ordered W0.5Mo0.5S2 (Cm, monoclinic), ε_biax = -3.6% in the (100) plane by PBE+D3(BJ) (remark: doubtful) -> electron effective mass 0.46 m_e
alpha-tin selenide (Pnma, orthorhombic), ε_biax = +2.4% in the (100) plane by LDA (VWN) -> electron effective mass 0.19 m_e
magnesium chloride (P4_2/mnm, tetragonal), +2% biaxial strain in (001), no Poisson relaxation by PBEsol+D3 -> electron effective mass 0.36 m_e
lead chloride (Fm-3m, cubic) by GGA-PBE -> electron effective mass 0.48 m_e
YSc2InN4 (I-4m2) by GGA-PBEsol -> electron effective mass 0.28 m_e
TiGe3O6 (P4/mmm, tetragonal) by DFT-LDA -> electron effective mass 0.25 m_e
NaInTe2 (I4/mcm, tetragonal), under 2 GPa by GGA-PBEsol -> electron effective mass 0.19 m_e
YInGa4Al2N8 (Pm, monoclinic) by DFT-LDA -> electron effective mass 0.20 m_e
Zn2SeTe (P3m1), -3.6% uniaxial strain along [0001] by r²SCAN -> electron effective mass 0.15 m_e
SrAgSH (P4/nmm, tetragonal), same cell size and shape as SrAgSF by LAK -> electron effective mass 0.34 m_e
YGaSc2Al2N6 (C2, monoclinic) by GGA-PBEsol -> electron effective mass 0.41 m_e
ordered W0.5Mo0.5O3 (P2_1/m, monoclinic), +3% biaxial strain in (001), no Poisson relaxation by WC -> electron effective mass 0.78 m_e